Computed values

[rVV10] monoclinic TaNbO₂Br₄I₂ (space group Cm) (remark: doubtful: the cell and its end members may not have kept one structure): mixing energy relative to NbOBr₂I and TaOBr₂I in the C2/m structure = -0.089 meV per atom